Simulation summary

Q: What does MACE-MPA-0 (machine-learned potential) give for Ta<sub>Si</sub> (q = 0) in C<sub>2</sub>SiTa (R3m, no. 160) (vs. pure elements, 28 atoms/cell)?
A: The defect formation energy is -0.12 eV.